| compound | case | functional | remark | result |
|---|---|---|---|---|
| cubic GaAs | beryllium at the gallium position next to a vacancy on the arsenic sublattice, charge -1, spin 1/2, about Cs symmetry, nucleus: Ga with 4 As at 2.45 to 2.46 Å, 4.14 Å from the atom with the most spin | r²SCAN on HSE06 geometries | this charge is never the stable one | N↑ − N↓ in the atom's Voronoi cell 0.025 electrons |
| amorphous In-Ga-Zn oxide (In:Ga:Zn = 1:3:6) | O atom (bonded to 2 In and 2 Zn; 3.87 Å from the defect) at an O vacancy (charge +2; the missing O was bonded to 3 In and 1 Zn; nearest metals Zn at 2.4 Å, In at 2.4 Å, In at 2.5 Å, In at 2.7 Å and In at 2.9 Å) | HSE06 on r²SCAN geometries | such values missed their lab check; a learned potential made the glass; includes a lasting rearrangement of the glass | ¹⁷O quadrupolar coupling constant C_Q -3.03 MHz |